Compound; Space group; Theory; Bulk modulus B0 [GPa]
Mg2IrIn; F-43m; r²SCAN; 108
ZnFe2V3O11; P-1; r2SCAN+U; 101